Calculations on a pair made of the hydrogen interstitial and silicon at the indium position in CuAu-I ordered InGaAs₂ in P-4m2 (alternating In and Ga (001) layers (actual alloy largely disordered), q = 0, point group Cs) with RPBE at r2SCAN's lattice yield a bond length r(H–Si) at the defect centre (64-site cell, one-point Brillouin-zone sampling) of 1.532 angstrom.